DFT results

Crystal & System & Theory & E$_{mix}$ (reference: Mo$_{4}$Se$_{5}$S$_{3}$ and Ta$_{4}$Se$_{5}$S$_{3}$ sheets of the same type) [meV/atom] \\
\hline
TaMo$_{3}$Se$_{5}$S$_{3}$ & 2D sheet & GGA-PBEsol & 18.15 \\